{"compound": "NiPtSi4", "space_group": "P4/mmm, No. 123", "method": "DFT (r2SCAN)", "density [g/cc]": 6.977, "mean nearest-neighbour distance [Å]": 2.381, "average nearest-neighbor distance around Ni (CN = 8) [Å]": 2.361, "average nearest-neighbor distance around Pt (CN = 8) [Å]": 2.479}